- amorphous ternary oxide containing gallium and zinc in a mole ratio of 1 to 2, H atom (of a hydroxyl; nearest O at 0.969 and 2.31 Å; its O has Zn at 2.08 Å (which has 4 O), Zn at 2.21 Å (3 O), Zn at 2.24 Å (5 O)) at interstitial H (charge -1; as a hydroxyl; nearest metals Zn at 2.3 Å, Zn at 2.4 Å, Zn at 2.6 Å, Zn at 2.7 Å and Ga at 3.0 Å): LAK on r2SCAN geometries (remark: such values missed their lab check, which had only other elements; a learned potential made the glass; metals trap two of the electrons, and in HSE06 such forms are almost never as stable as charge +1; includes a lasting rearrangement of the glass) ²H QCC (C_Q) 0.298 MHz, asymmetry parameter η of the electric field gradient tensor 0.04